DLPNO-CCSD(T)/CBS//B3LYP-D4 plus ωB97M-V/SMD solvation predicts that the aqueous reaction H2O + H12Si6 (SMILES [SiH2]1[SiH2][SiH2][SiH2][SiH2][SiH2]1) → SiH2(OH)(SiH2SiH2SiH2SiH2SiH3) (pure water as a continuum only, non-dissociated solutes at 1 mol/L) (remark: checked against only a few measurements) has a free energy of reaction ΔGr (T = 25 °C) of -31.7 kJ mol⁻¹.
PBEsol on rescaled r2SCAN geometries predicts that F at a vacancy trap on the N sublattice of ZrN in Fm-3m (fluorine absorbed from gaseous F2 at a site bordered by 6 Zr, counting the cost of creating the vacancy by moving one N to its elemental phase) (remark: not checked against measurements) has a solution energy without ZPE correction of 0.37 eV and a heat of solution with the ZPE correction calculated in r2SCAN of 0.38 eV.
rev-vdW-DF2 gives cyclo[C(CH2CH3)(O)CHCHCHCH]* → EtCp* + O* on Ir(211) (remark: not checked against measurements) a reaction energy with each species adsorbed separately of -0.94 eV.
ωB97M-V/SMD//B3LYP-D4 predicts that the aqueous cleavage of the Si-N bond of SiF3-NHSiH3 (a cluster model of silicon nitride) by water (helped by acetic acid) (3 further explicit waters, etchant at 1 mol/L, associative path) (remark: this method missed its lab check; no saddle was found, so a constrained structure stands in for it) has a Gibbs free energy of the first transition state (Si-O bond formation) relative to the separated reactants at 25 °C of 24.7 kJ mol⁻¹ and a Gibbs free energy change at 25 °C on going from the separated reactants to transition state 4 (breaking of the Si-N bond) of -2.8 kJ mol⁻¹.
PBEsol on r2SCAN+rVV10 geometries gives a (001) rs-MgO/rs-BeO SL (2 and 1 cation planes in turn, stress-free, space group Cc, pseudocubic axes a ≤ b) (remark: not checked against measurements; the rock-salt cell is probably only metastable; functionals give different forms of the rock-salt cell; functionals give different space groups) an average magnesium Born charge along a of 1.98 e, an average Born dynamical charge of Mg along b of 1.99 e, an average c-axis Born charge of magnesium of 1.93 e, an average beryllium Born charge along a of 1.68 e, an average Born dynamical charge of Be along b of 1.88 e and an average c-axis Born charge of beryllium of 2.01 e.
HSE06 band edges on the r2SCAN+rVV10 line-up predicts that a shorted capacitor of tetragonal (P4mm) KNbO3 (001) between Rh-ended RhAl(001) electrodes (17 cation planes thick, ending in NbO2, CsCl-type RhAl strained to fit the film, abrupt single-domain model) (remark: this method missed its lab check; the electrode is strained by up to 5.6%; sensitive to the k-mesh; carriers spilled into the film in r2SCAN+rVV10, so barriers and fields reflect a pinned band edge, not the interface) has an EC − EF at the interface that the polarisation points away from of 0.14 eV, an n-type Schottky barrier with polarisation pointing towards the interface of -0.23 eV, a Φp (P pointing away from the interface) of 2.77 eV and a p-type SBH (polarization into the interface) of 3.13 eV.
r²SCAN gives Si-doped tetragonal ZrO2 (P42/nmc) with 18.8% of the cation sites substituted (no applied stress, one SQS realization with cell contents Zr26Si6O64) (remark: not checked against measurements; the tetragonal cell is distorted, and is tetragonal only on average) a pseudocubic short-axis length of 5.011 Å, a length of the middle pseudocubic axis of 5.046 Å and a longest cell edge in the pseudocubic setting of 5.259 Å.
r²SCAN gives Al2CaGe2 in P-3m1 (after r2SCAN structural relaxation) (remark: its Fermi surface is small, so slight doping could change this greatly) a ρλ along the a axis at constant λ of 176 ×10⁻¹⁶ Ω m², a c-axis ρ₀λ figure of merit in the constant-mean-free-path approximation of 472 ×10⁻¹⁶ Ω m² and a constant-mean-free-path ρλ (harmonic mean over the three principal axes) of 223 ×10⁻¹⁶ Ω m².
HSE06 on r2SCAN geometries gives SnO2 (P42/mnm) with Sb on 6.25% of the Sn sites (1.7×10²¹ cm⁻³) (periodic array of neutral dopants, at the undoped r2SCAN lattice, no spin-orbit coupling) (remark: not checked against measurements) a Fermi level position above the CBM (pristine host, same electron density, compensating jellium) of 1.672 eV.
r²SCAN predicts that Zr on Hf's site next to interstitial N in monoclinic HfO2 in P21/c (charge +1, C1 symmetry, local vibrational mode: the only one) has a mode kinetic energy fraction on the defect N of 0.50, a fractional contribution to the kinetic energy of the mode from one oxygen atom located 1.46 Å from the defect nitrogen of 0.33 and a fractional contribution to the kinetic energy of the mode from one oxygen atom located 1.51 Å from the defect nitrogen of 0.12.
r2SCAN+rVV10 predicts that tetrakis(dimethylamido)molybdenum adsorbed on bare Mo(110) slab (in-plane cell area 1.12 nm²) (remark: the adsorbed molecule has a nearly broken bond) has a closest Mo···Mo contact between the adsorbed molecule and the surface of 2.58 Å, a shortest distance from the molecule's N to the surface's Mo of 2.17 Å, a relative lengthening of the molecule's most elongated Mo-N bond upon adsorption of 21 % and a Bader net charge of the adsorbate of -1.09 e.
r²SCAN predicts that an O atom (bonded to 3 In and 1 Zn; 3.35 Å from the defect) at an O vacancy holding one H (charge +1; as H on metal; the missing O was bonded to 2 In and 1 Ga; nearest metals In at 2.1 Å, In at 2.1 Å, Ga at 2.8 Å, Zn at 3.7 Å and Ga at 3.9 Å) in amorphous mixed oxide of indium, gallium and zinc in the atomic proportions 2:1:1 (remark: such values missed their lab check; a learned potential made the glass; includes a lasting rearrangement of the glass; the sign means little, as η is near 1) has a C_Q(¹⁷O) of -1.51 MHz and an EFG asymmetry parameter η of 0.96.
rev-vdW-DF2 gives nitrogen outdiffusion at the ruthenium (0001) surface (N_sub → N_ads at 1.7 atoms nm⁻², minimum-energy sites, subsurface site taken within the first 2.15 Å) an overall activation energy (no ZPE) of 0.53 eV, a zero-point vibrational energy (ZPVE) correction to the barrier height of -0.04 eV and a pre-exp. factor (300 °C) of 9.4e+12 s⁻¹.
r²SCAN gives a C–Ga defect pair (CSi–GaSi) in α-quartz SiO2 (charge 0, C1 symmetry, local vibrational mode: the highest of 2, mainly a stretch of O-C) (remark: its lab check passed, but had no case like this) a harmonic isotopic shift Δν relative to ¹²C on ¹³C labeling of the defect's C atom of -42.7 cm-1 and a Δω_harm (¹⁶O → ¹⁸O at an O site 1.24 Å from the defect C) of -25.7 cm-1.
r2SCAN+rVV10 predicts that alpha-Al2O3 (0001) bearing 15.3 bridging OH per nm², with 15.3 OH per nm² replaced by Cl (1.37 nm² slab cell) (remark: a rebuilt layer, which a real surface needn't reach) has an average Bader charge, before surface modification, on surface Al atoms that receive 2 added Cl of 2.60 e, a mean Bader charge of surface Al bonded to 2 added Cl, after modification of 2.56 e, an initial mean bond distance to back-bonded O neighbours, intact bonds, for surface Al that takes up 2 added Cl of 1.892 Å and a ⟨d(Al–O)⟩ of the intact back bonds after modification for surface Al bonded to 2 of the added Cl atoms of 1.830 Å.
PBE0-D3(BJ)//ωB97X-D3(BJ) predicts that the gas-phase reaction e + NbCl5(NH3) → NbCl4(NH3) + Cl⁺ + 2e (remark: not checked against measurements) has a thermodynamic energy threshold E_thr at 0 K of 15.94 eV.
r²SCAN gives a free-standing 1.06 nm diameter [100] nanowire of MoSi2 in I4/mmm (21 atoms per repeat, as Mo7Si14) (remark: magnetic here, unlike the bulk, perhaps spuriously; functionals differ widely on its moments; its moments gain little, and may vanish with more k-points) a density of states at the Fermi level of 0.319 states/(eV atom).
r2SCAN+rVV10//rev-vdW-DF2 predicts that Al(acac)I2* on Al/Co-terminated CoAl(110) (acac: acetylacetonate) (remark: the same calculation in rev-vdW-DF2 missed its lab check on binding energies; an adsorbate has partly split; some starts fell apart, so it may be short-lived; the slab's lower magnetic state isn't used) has a harmonic-oscillator adsorption free energy at 10 Pa, 200 °C of -2.30 eV, a harmonic-oscillator adsorption free energy at 10 Pa, 300 °C of -2.01 eV and a harmonic-oscillator adsorption free energy at 10 Pa, 400 °C of -1.73 eV.
r2SCAN+rVV10 predicts that a lone Sn ad-atom on Ag(111) (remark: this method missed its lab check on barriers) has a minimum activation energy for surface diffusion by hopping of 0.057 eV.
PBE0-D3(BJ)//ωB97X-D3(BJ) gives the gas-phase dissociation VCl3(OEt) → VCl3 + OEt (remark: not checked against measurements; a structure keeps a stray imaginary mode) a D_0 of 3.13 eV.
ωB97M-V/SMD//B3LYP-D4 gives the aqueous cleavage of the Si-O bond of Si(CH3)-O at a corner of the cage Si4O6, whose other corners bear H (a cluster model of a low-k organosilicate) by water (direct mechanism in pure water, no adduct, 3 extra explicit H2O) (remark: this method missed its lab check; the change with temperature is unreliable) a largest free energy barrier at 80 °C measured from the reactants or any preceding minimum of 94.8 kJ mol⁻¹, a log10 k (Eyring, per bond, k in s⁻¹, 80 °C, pure water) of -1.1, a largest free energy barrier at 160 °C measured from the reactants or any preceding minimum of 109.6 kJ mol⁻¹ and a log10 k (Eyring, per bond, k in s⁻¹, 160 °C, pure water) of -0.3.
r2SCAN-D4//ωB97X-D3(BJ) predicts that the gas-phase reaction e + IrFCl2 → IrCl2 + F⁺ + 2e (remark: not checked against measurements) has a thermodynamic energy threshold E_thr at 0 K of 20.98 eV.
r2SCAN+rVV10 gives the etch step *GaCl + *N + HF(g) + H2O(g) → *GaCl-F + *N-H + H2O(g) (HF splitting its H-F bond over GaCl and N, with H2O as the proton's relay) on GaN(0001), with three Cl for every four top Ga atoms (at a site where one N atom starts bonded to Ga at 1.93, Ga at 1.94, Ga at 1.95, Ga at 1.98 Å, 1.05 nm² cell) (remark: not checked against measurements; other bonds change too; the polar slab has an unscreened field; the product isn't quite the equation's) an energy of the separated products relative to the separated reactants of 0.41 eV, an energy change from the separated reactants to the products as adsorbed, desorption not included of -0.45 eV and a product desorption energy of 0.86 eV.
HSE06 predicts that an H atom in an interstitial position near the boundary between orthorhombic Hf0.5Zr0.5O2(100) and amorphous SiO2 (4.0 Å into the orthorhombic Hf0.5Zr0.5O2 from interface 2, bonded to 1 O at charge +1, bonded to 2 Hf + 1 Zr at charge -1) (remark: one site in one model; this method missed its lab check) has a Fermi energy, from the orthorhombic Hf0.5Zr0.5O2 VBM, at which charge states +1 and -1 are equally stable of 3.95 eV, a transition level below conduction band of orthorhombic Hf0.5Zr0.5O2 (+1/-1) of 1.61 eV, a (+1/-1) charge transition level above the VBM of amorphous SiO2 of 4.35 eV and a depth of the (+1/-1) defect level below the conduction band edge of amorphous SiO2 of 3.12 eV.